(0 1 0)-oriented orthorhombic YScInN3 surface (Imm2), 9.4 Å thick film
functional: HSE03
E_vac − E_VBM: 4.31 eV

monoclinic HfZrS4 (C2/m), two-dimensional (2D) nanosheet, layer count 1
functional: rev-vdW-DF2
E_vac − E_VBM: 6.54 eV